- amorphous In-Ga-Zn-O (In:Ga:Zn = 2:1:1), Zn atom (bonded to 4 O; to 5 O without the defect; 2.11 Å from the defect) at an O vacancy (charge 0; the missing O was bonded to 3 In and 1 Zn; nearest metals In at 1.8 Å, In at 2.0 Å, Zn at 2.1 Å, In at 2.6 Å and Ga at 3.3 Å): LAK on r²SCAN geometries (remark: such values missed their lab check; a learned potential made the glass) ⁶⁷Zn NMR quadrupolar coupling parameter C_Q 15.2 MHz
- F at the Σ13 (431)[-111] symmetric tilt grain boundary in bcc Mo, one solute atom per 1.01 nm²: RPBE (remark: the same calculation in r2SCAN missed its lab check) segregation energy at the most stable site, relative to a substitutional site in bulk Mo (negative = favorable segregation) -2.11 eV
- perovskite SrTiO3 with 1 Sc for Ti and 1 F for O in 4 formula units, lowest arrangement found, stress-free, space group Pm, pseudocubic axes a ≤ b ≤ c: DFT (LDA) (remark: not checked against measurements) cell length a 3.855 Å, unit-cell edge length b 3.897 Å, unit-cell dimension c 3.926 Å, cell volume per formula unit 58.98 Å³, average cation–anion–cation bond angle between linked octahedra 166.7 deg, maximum lattice angle deviation from 90° 0.1 deg
- hydroxylated rutile SnO2(110), with 4.7 terminal OH and 4.7 bridging OH per nm², after adsorbing 0.8 HCl per nm², reaction HCl(g) → HCl(surface, split or whole), 1.29 nm² cell: rev-vdW-DF2//r²SCAN+rVV10 (remark: not checked against measurements; sensitive to the slab's thickness) coverage-averaged reaction energy, 0 → this coverage -0.95 eV
- Al2O3/As-terminated In0.5Ga0.5As(001), In atom (bonded to 1 O at 2.25 Å and 3 As at 2.59 to 2.65 Å; bonded to the added O; 5.5 Å into the In0.5Ga0.5As from the interface) at O on As's site with added H (charge 0; 4.4 Å into the In0.5Ga0.5As from the interface) in a stack: r²SCAN ΔSCF on HSE06 geometries (remark: atoms' shifts narrowly missed their lab check; one small model of the interface; the alloy is an ordered stand-in) EB(In 3d, with defect) − EB(In 3d, same atom without defect) 0.31 eV
- monoclinic HfO2 in P21/c, interstitial O next to interstitial O, charge -1, spin 1/2, about C1 symmetry, nucleus: Hf with 7 O at 2.05 to 2.25 Å, 3.02 Å from the atom with the most spin: hybrid DFT (HSE06) (remark: this charge is never the stable one) local spin population from Voronoi analysis -0.010 electrons, PAW-sphere p spin population of the atom -0.001 electrons, atomic d spin population ρd (PAW sphere) -0.009 electrons
- reaction Mo(CH3C(CH2)(CH3)N)* → Mo* + CH3C(CH2)(CH3)N* on Si-terminated hexagonal MoSi2(10-11): rev-vdW-DF2 (remark: the saddle has no imaginary mode on a rigid slab; the surface itself rearranges; the barrier may be too low, as DFT didn't follow the whole path; a much lower path may exist) Mo-N bond length in the transition state (breaking bond) 3.12 Å, transition-state net Bader charge of the adsorbate -1.81 e, ZPE difference between transition state and initial state 0.02 eV
- single-silanol-terminated (101) surface of α-cristobalite SiO2 with a hydroxyl density of 4.9 nm⁻², etch step (*O)2(*S)SiF + HF(g) → (*O)2SiF2 + *SH (HF breaking the Si-S back bond; S in place of one of the site's O neighbours), 1.63 nm² cell: HSE06-D3(BJ)//r²SCAN+rVV10 (remark: not checked against measurements) pre-reaction adsorption energy (negative = favorable) -0.70 eV, reaction energy from separated reactants to product -0.01 eV
- breaking of the silicon-silicon bond in SiH2(OH)-SiH3 (a molecular model of silicon) by HF under aqueous conditions, 3 further explicit waters, etchant at 1 mol/L, associative path: r²SCAN-D4/SMD//B3LYP-D4 (remark: this method missed its lab check) G_rel of the reactant complex (RC) at 25 °C, with the infinitely separated reactants set to zero 16.1 kJ/mol, free energy of intermediate 1 (adduct) at 25 °C with respect to the separated reactants 50.1 kJ/mol, Gibbs free energy ΔG at 25 °C of the second transition state, in which the Si–Si bond breaks, referenced to infinitely separated reactants 77.9 kJ/mol, Gibbs energy of the 2nd intermediate with respect to the infinitely separated reactants at 25 °C (bond ruptured, new group attached to the centre) 63.8 kJ/mol, Gibbs energy ΔG of the post-reactive complex relative to the reactants at infinite separation (25 °C) -97.1 kJ/mol
- fluorosilicate glass (SiOF) with 7% F (modelled as Si36F8O68), reaction Si-F + H2 → Si-H + HF of one molecule with one Si-F bond, at one 1.58 Å bond picked as typical, with the attacked Si bonded to F at 1.58, O at 1.61, O at 1.61 and O at 1.61 Å, and the leaving F to 1 Si: r²SCAN+rVV10 (remark: the glass is a bond-switching model) zero-point energy correction to the pre-reaction complex energy (relative to the free gas and the empty glass) 0.04 eV, ZPE of the transition state minus that of the free gas and the empty glass 0.11 eV, zero-point contribution to the reaction energy (referenced to the isolated molecule and the empty glass, by-product in the gas phase) 0.14 eV
- gallium nitride, gallium–nitrogen divacancy (V_Ga–V_N), charge +3, spin 3/2, about Cs symmetry, nucleus: Ga with 4 N at 1.93 to 1.94 Å, 1.93 Å from the atom with the most spin: hybrid DFT (HSE06) (remark: a state with opposed spins is lower; the ground state is unsure; the isotropic part lacks core polarization) ⁶⁹Ga isotropic hyperfine coupling -38.4 MHz, Ga-69 dipolar hyperfine constant A_dip (A∥ = A_iso + 2A_dip) -0.39 MHz
- melt-quenched amorphous InGaZnO4 (quench rate 3 K/ps), O atom (bonded to 2 In and 1 Zn at 1.96 to 2.11 Å), defect-free, quenched sample 8: r²SCAN with semicore states (remark: such values missed their lab check; a learned potential made the glass; the sign means little, as η is near 1) ¹⁷O quadrupole coupling constant (C_Q) 4.76 MHz
- SrCp2 adsorbed on hydroxylated α-Al2O3(0001), with 15.3 bridging OH per nm², coverage 0.73 per nm², intact: r²SCAN+rVV10 shortest bond from adsorbate Sr to surface O 2.66 Å, largest change in Sr-C bond length on adsorption 0.170 Å
- O-vacancy defect near the interface of an amorphous Al2O3 film on amorphous InGaZnO4, 6.6 Å into the amorphous InGaZnO4 from interface 2, total charge +2, reaction: H in the O vacancy + H on a nearby anion → the vacancy + H2: HISS + transition-state theory with a kT/h prefactor (remark: one path at one site in one model; not checked against measurements) log10 of the backward rate constant in s⁻¹, including ZPE correction, at 125 °C 1.4, log10 of the backward rate constant in s⁻¹, including ZPE correction, at 400 °C 6.4
- C54 TiSi2(001) / CsCl-type IrAl(110) junction, listed from the bottom up, matched at 5:8 surface cells, strained by up to 1.2%, each crystal's close-packed rows turned from the last one's by 23°, with a the shortest axis and c the longest: DFT (r2SCAN) (remark: this method missed its lab check; an idealized interface; it has moments that may be an artifact) W_adh for TiSi2 (bottom)/IrAl (top) 2.93 J m⁻²
- one Zn atom on free-standing monolayer 1H-TaS2 with one S vacancy in the upper face: r²SCAN+rVV10 on rev-vdW-DF2 geometries (remark: not checked against measurements; noisy, as this method makes the sheet falsely magnetic) through-sheet diffusion barrier from above, starting at the landing site 3.55 eV, Ea for penetration of the sheet from below, from the landing site 2.65 eV
- a shorted capacitor of polar (Pca21) ZrO2 (001) between Pd(111) electrodes, 8 cation planes thick, fcc Pd strained to fit the film, abrupt single-domain model, polarization counted from cubic fluorite: r²SCAN+rVV10 (remark: not checked against measurements; the electrode is strained by up to 5.9%) fraction of the bulk out-of-plane polarization retained at the center of the film 112 %
- β-Si3N4(0001) with 6.0 × 10¹⁴ cm⁻² OH and 6.0 × 10¹⁴ cm⁻² NH, HfCl4 adsorbed on a full inhibitor layer of bis(dimethylamino)dimethylsilane (bound by SiMe2(NMe2)2 + H* → SiC4H12N* + C2H7N; 2.0 per nm²), less one molecule per cell,, 1.50 nm² cell, gas at 10 Pa: transition-state theory on ωB97M-V//r²SCAN+rVV10 (remark: not checked against measurements; the slab has a lower form; with estimated vibrations) log₁₀ of the equilibrium fractional surface coverage of the undissociated molecule at 250 °C, reactions excluded 0.0
- silicon, C-F pair (C_i–F_i), in its lowest form at each charge: DD-r²SCAN relaxation volume of the defect with charge -1, electron chemical potential at the VBM 14.0 Å³, V_rel (q = -1, EF = CBM) 16.8 Å³, lowest (most negative or least positive) strain derivative of the formation energy among defect orientations, (001) biaxial tension, charge state -1, Fermi level at the valence band maximum -199 meV/%, (dE_f/dε_∥)_max over orientations, (001) biaxial strain, tension positive, q = -1, EF = E_VBM 68 meV/%, rate of change of the formation energy with uniaxial-stress tensile strain along [110], q = -1, Fermi energy at the valence band edge, lowest value over orientations -121 meV/%, formation energy change per unit tensile strain under [110] uniaxial stress, highest value over orientations, q = -1, EF at the valence band maximum 70 meV/%
- gas-phase dissociation n-Si4H10⁺ → SiH3SiH2SiH2SiH2 + H⁺, parent molecule: tetrasilane: ωB97M-V//ωB97X-D3(BJ) (remark: not checked against measurements) dissociation energy D_0 8.47 eV
- 4-atom Co nucleus on a Cu(111) substrate, lowest flat-lying form: r²SCAN+rVV10 closest Co···Co contact within the cluster 2.35 Å, d_min to surface Cu 2.38 Å, sum of the Bader charges of the cluster atoms 0.45 e, Hirshfeld-partitioned net spin moment on the supported cluster 8.4 μB, metal–support adhesion energy of the whole cluster, with the free cluster held in its adsorbed shape (positive if bound) 7.28 eV
- OH⁻ attack on a Si(OSiH3)F2-OSiH3 cluster representing SiO2 with Si–O bond rupture in aqueous medium, 3 further explicit waters, etchant at 1 mol/L, associative path: ωB97M-V/SMD//B3LYP-D4 (remark: this method missed its lab check; the change with temperature is unreliable) Δ‡G at 80 °C (greatest increase from the reactants or any preceding local minimum) 66.5 kJ/mol, decadic logarithm of the Eyring–Polanyi rate per bond in s⁻¹ at 80 °C with etchant at 1 mol dm⁻³ 3.0
- gas-phase reaction GaH2(vinyl) → GaH + C2H4: transition-state theory on ωB97M(2)//PBE0-D3(BJ) (remark: not checked against measurements) base-10 logarithm of the high-pressure limiting rate constant (in s⁻¹) at 200 °C -15.9, base-10 logarithm of the high-pressure limiting rate constant (in s⁻¹) at 300 °C -10.8, base-10 logarithm of the high-pressure limiting rate constant (in s⁻¹) at 400 °C -7.2
- gaseous CFICF: ωB97M-V//ωB97X-D3(BJ) (remark: not checked against measurements) adiabatic electron affinity EA_ad 2.70 eV
- the second transition state in the aqueous oxidation of the Si-Ge bond of SiH2(OH)-GeH3 (a cluster model of SiGe) by HO2⁻, 3 further explicit waters, etchant at 1 mol/L, multistep oxidation; at this point: Ge-O forms, Si-Ge breaks, O-O breaks and H transfer: B3LYP-D4/C-PCM interatomic distance r(Si-Ge) for the bond to the departing group 2.574 Å, imaginary frequency magnitude 389 cm-1
- amorphous Ga-Zn-O with Ga:Zn = 1:5, Zn atom (bonded to 4 O; 2.55 Å from the defect) at an O vacancy holding two H (charge +2; as one H on metal and a hydroxyl; the missing O was bonded to 2 Ga and 1 Zn; nearest metals Ga at 1.4 Å, Zn at 1.9 Å, Ga at 2.3 Å, Zn at 3.6 Å and Zn at 3.6 Å): LAK on r²SCAN geometries (remark: such values missed their lab check; a learned potential made the glass; includes a lasting rearrangement of the glass) ⁶⁷Zn NMR quadrupolar coupling parameter C_Q 23.4 MHz
- zinc-blende GaP in F-43m, vacancy of Ga, charge -2, spin 1/2, about C3v symmetry, nucleus: Ga with 4 P at 2.32 to 2.39 Å, 4.48 Å from the atom with the most spin, mean of 6 alike: DD-PBE0 on HSE06 geometries local spin population from Voronoi analysis 0.000 electrons
- orthorhombic (oIII, Pca2_1) HfO2 with 6.25% of its oxygen sites left vacant without charge compensation, stress-free, Hf32O60 cell, single domain, axis 1 the long one and 3 along the polarization as counted from fluorite: DFT (LDA) (remark: not checked against measurements) elastic stiffness coefficient c44 (Voigt notation) 94 GPa, elastic stiffness coefficient c55 (Voigt notation) 100 GPa, elastic stiffness coefficient c66 (Voigt notation) 142 GPa
- self-trapped holes (a peroxide at charge +2) in amorphous In-Ga oxide (In:Ga = 1:2), on atoms within a few Å of an O site at the top of the valence band, originally bonded to Ga at 1.85 Å, Ga at 1.89 Å, Ga at 1.92 Å, Fermi level at the conduction band minimum, against the perfect film: DD-PBE0 (remark: a learned potential made the glass; not checked against measurements, and a related check on crystals missed; a single hole may be bound too weakly; one site in one model) E^f (q = +1) 2.64 eV
- gas-phase dissociative electron attachment e⁻ + (CH2SiH2)3 → C3H11Si3⁻ (SMILES [CH]1[SiH2]C[SiH2]C[SiH2]1) + H, parent molecule: 1,3,5-trisilacyclohexane: CCSD(T)//ωB97X-D3(BJ) (remark: not checked against measurements) 0 K thermochemical limit for the reaction 2.29 eV
- gas-phase reaction ScBr3 + H2O → ScBr2(OH) + HBr: r²SCAN-D4//PBE0-D3(BJ) (remark: not checked against measurements) molar enthalpy of reaction, Δ_rH_m, at 298 K 27.4 kJ/mol
- gas-phase reaction between TaBr5 and SiH3 yielding TaBr4 and SiH3Br by abstraction: r²SCAN-D4//ωB97X-D3(BJ) (remark: the same calculation in ωB97M-V missed its lab check on transition metals' reaction enthalpies; strong spin-orbit coupling is left out) H(products) − H(reactants) at 298 K -93.7 kJ/mol